Simulation summary

Within r²SCAN, tetragonal MnZnCuCaSe4 [P4/nmm, #129] is found to have a calculated bandgap of 0.00 eV.
Within GW (G₀W₀@r2SCAN), orthorhombic ZnGe2(NH3)2(CH3)2S4 [I212121, #24] (start: r²SCAN) is found to have a calculated bandgap of 5.52 eV.
Within r2SCAN+U, tetragonal MnTe2O5 [P42/nbc, #133] is found to have a calculated bandgap of 2.30 eV.
Within r2SCAN+rVV10, monoclinic ReHgCl6 [C2, #5] is found to have a calculated bandgap of 1.52 eV.
Within r²SCAN, orthorhombic Nb7B2 [Cmmm, #65] is found to have a calculated bandgap of 0.00 eV.
trigonal Na2Mg6C7O21 [P-3c1, #165] was studied in HSE, where its calculated bandgap equals 6.79 eV.
triclinic Ga2SrGeSiO8 [P-1, #2] was studied in GW (G₀W₀@r2SCAN), where its calculated bandgap equals 6.67 eV.
Within r²SCAN, tetragonal Nb2NiN4 [P4122, #91] is found to have a calculated bandgap of 0.62 eV.
Experiment gives SnCa2S4 (orthorhombic) a band gap of 2.32 eV. orthorhombic SnCa2S4 [Cmcm, #63] was studied in TASK, where its calculated bandgap equals 2.43 eV.
Within r2SCAN+rVV10, orthorhombic HfInSbS5 [Pnma, #62] is found to have a calculated bandgap of 0.71 eV.
SnGe2O5 [P21/c] was studied in r2SCAN+rVV10, where its calculated bandgap equals 1.77 eV.
Experimentally, AgAlS2 (chalcopyrite, I-42d) has a band gap of 3.13 eV. Within G0W0 with spin-orbit coupling, AgAlS2 [P3m1] is found to have a calculated bandgap of 3.07 eV.
monoclinic Mg4Y2C3Se [P21/c, #14] was studied in r²SCAN, where its calculated bandgap equals 0.00 eV.
As measured, LaCrO3 (orthorhombic, Pnma) has an optical gap of 3.4 eV (optical measurement). orthorhombic LaCrO3 (lanthanum chromite) [Imma, #74] was studied in r2SCAN+U, where its calculated bandgap equals 2.87 eV.
tetragonal TiAcBaS4 [P4/nmm, #129] was studied in HSE, where its calculated bandgap equals 1.41 eV.
Na3Si3N5 [Cm] was studied in HSE, where its calculated bandgap equals 3.68 eV.